DFT results

amorphous InGaZnO4, O atom (bonded to 3 In and 1 Zn; 3.77 Å from the defect) at an O vacancy holding one H (charge -1; as H on metal; the missing O was bonded to 2 In and 2 Zn; nearest metals In at 2.0 Å, Zn at 2.0 Å, In at 2.5 Å, Zn at 2.8 Å and Ga at 3.6 Å) | LAK on r2SCAN geometries (remark: such values missed their lab check; a learned potential made the glass; it may ionize in a larger cell; metals trap two of the electrons, and in HSE06 such forms are almost never as stable as charge +1; the sign means little, as η is near 1) | C_Q(¹⁷O) -2.23 MHz